Simulation summary

Calculations on the H interstitial (H_i) in cubic antiperovskite Ca3GeO [Pm-3m] (in the growth limit that most favours this defect) with r2SCAN with HSE06 band edges yield a defect formation energy at mid-gap of 1.28 eV.